Simulation summary

a-InGaZnO4 (low density, 4.75 g/cc), H atom (of a hydroxyl; nearest O at 1.000 and 1.69 Å; its O has Ga at 1.93 Å (which has 4 O), In at 2.13 Å (5 O)) at interstitial H (charge -1; as a hydroxyl; nearest metals Ga at 2.4 Å, In at 2.5 Å, Zn at 2.7 Å, In at 2.9 Å and In at 3.0 Å) by r2SCAN (remark: such values missed their lab check, which had only other elements; a learned potential made the glass; metals trap two of the electrons, and in HSE06 such forms are almost never as stable as charge +1) → quadrupole coupling C_Q of ²H 0.195 MHz, field-gradient asymmetry η 0.05